According to RPBE, a single Pb adatom on TiN(111), with a full layer of NH in the places of the next N (remark: the same calculation in r2SCAN+rVV10 missed its lab check on metal adatoms; an idealized termination) has an adsorption energy relative to the free atom (negative = bound) of -1.029 eV.
At the RPBE level, a single Ru adatom on two layers of pseudomorphic Ag on Pt(111) (remark: the same calculation in r2SCAN+rVV10 missed its lab check on metal adatoms; the added element's arrangement is assumed) shows an adsorption energy relative to the free atom (negative = bound) of -2.000 eV.
According to PBEsol, a single Co adatom on Cu(100) with a quarter monolayer of O (remark: the same calculation in r2SCAN+rVV10 missed its lab check on metal adatoms; the added element's arrangement is assumed) has an adsorption energy relative to the free atom (negative = bound) of -4.701 eV.
At the r2SCAN+rVV10 level, a single Y adatom on Fe(100) (remark: this method missed its lab check on metal adatoms) shows an adsorption energy relative to the free atom (negative = bound) of -4.195 eV.
According to RPBE, a single Pd adatom on Mo(211) (remark: the same calculation in r2SCAN+rVV10 missed its lab check on metal adatoms) has an adsorption energy relative to the free atom (negative = bound) of -3.996 eV.
According to PBEsol, a single tungsten adatom on Al(111) whose surface layer is a quarter Zn (remark: the same calculation in r2SCAN+rVV10 missed its lab check on metal adatoms; the adatom is metastable, as it's lower once it enters or rearranges the surface; the adatom is partly embedded, or the surface buckles under it; functionals disagree on its spin; the added element's arrangement is assumed) has an adsorption energy relative to the free atom (negative = bound) of -5.105 eV.
At the r2SCAN+rVV10 level, a single F adatom on Ir(110) (remark: not checked against measurements; the program warned about an electronic state; the slab's magnetism may be an artefact) shows an adsorption energy relative to the free atom (negative = bound) of -3.974 eV.
According to RPBE, a C monomer on Os(0001) (remark: not checked against measurements) has an adsorption energy relative to the free atom (negative = bound) of -7.317 eV.
According to HSE06+D3(BJ)//r2SCAN+rVV10, a single adatom of Si on a one-layer-thick WS2 sheet (remark: not checked against measurements) has an adsorption energy relative to the free atom (negative = bound) of -1.467 eV.
At the RPBE level, a Bi monomer on Ni(100) (remark: the same calculation in r2SCAN+rVV10 missed its lab check on metal adatoms) shows an adsorption energy relative to the free atom (negative = bound) of -3.586 eV.
According to HSE06+D3(BJ)//r2SCAN+rVV10, an adsorbed Ti monomer on ML 1T-ZrS2 (remark: the same calculation in r2SCAN+rVV10 missed its lab check on metal adatoms; the program warned about an electronic state; may depend on the cell and k-mesh) has an adsorption energy relative to the free atom (negative = bound) of -4.454 eV.
At the r2SCAN+rVV10 level, a single copper adatom on Ta(110) whose surface layer is a quarter Cr (remark: this method missed its lab check on metal adatoms; the added element's arrangement is assumed) shows an adsorption energy relative to the free atom (negative = bound) of -4.012 eV.
At the RPBE level, a single Cl adatom on Ag(110) (remark: not checked against measurements) shows an adsorption energy relative to the free atom (negative = bound) of -2.874 eV.
According to rev-vdW-DF2, a single adatom of Nb on a one-layer-thick MoSe2 sheet (remark: the same calculation in r2SCAN+rVV10 missed its lab check on metal adatoms; a closer site of lower spin may have been missed) has an adsorption energy relative to the free atom (negative = bound) of -2.450 eV.
At the r2SCAN+rVV10 level, one adsorbed V atom on an Au(111) substrate (remark: this method missed its lab check on metal adatoms) shows an adsorption energy relative to the free atom (negative = bound) of -3.137 eV.
At the PBEsol level, Pd₁/h-BN monolayer (single adatom) (remark: the same calculation in r2SCAN+rVV10 missed its lab check on metal adatoms) shows an adsorption energy relative to the free atom (negative = bound) of -1.358 eV.
At the r2SCAN+rVV10 level, a Nb monomer on Rh(111) (remark: this method missed its lab check on metal adatoms; the slab's magnetism may be an artefact) shows an adsorption energy relative to the free atom (negative = bound) of -6.825 eV.
According to HSE06+D3(BJ)//r2SCAN+rVV10, a single adatom of Hf on a one-layer-thick WSe2 sheet (remark: the same calculation in r2SCAN+rVV10 missed its lab check on metal adatoms; the adatom is metastable, as it's lower once it enters or rearranges the surface) has an adsorption energy relative to the free atom (negative = bound) of -1.778 eV.
At the rev-vdW-DF2 level, a single Ir adatom on graphene under 3% of biaxial tension (remark: the same calculation in r2SCAN+rVV10 missed its lab check on metal adatoms) shows an adsorption energy relative to the free atom (negative = bound) of -1.773 eV.
According to r2SCAN+rVV10, a single N atom adsorbed on the pristine β-Si3N4(0001) surface (remark: not checked against measurements; a lower site may have been missed; the surface is metastable, as it has a lower form) has an adsorption energy relative to the free atom (negative = bound) of -3.555 eV.
According to r2SCAN+rVV10, a single chlorine adatom on a bare RuO2(110) surface (remark: not checked against measurements; the slab's magnetism may be an artefact) has an adsorption energy relative to the free atom (negative = bound) of -2.991 eV.
According to PBEsol, a single Pb adatom on Ru(0001) (remark: the same calculation in r2SCAN+rVV10 missed its lab check on metal adatoms) has an adsorption energy relative to the free atom (negative = bound) of -4.473 eV.
At the r2SCAN+rVV10 level, a Zr monomer on Ti(0001) (remark: this method missed its lab check on metal adatoms) shows an adsorption energy relative to the free atom (negative = bound) of -5.136 eV.
At the rev-vdW-DF2 level, a single silicon adatom on a bare TaC(100) surface (remark: not checked against measurements) shows an adsorption energy relative to the free atom (negative = bound) of -4.566 eV.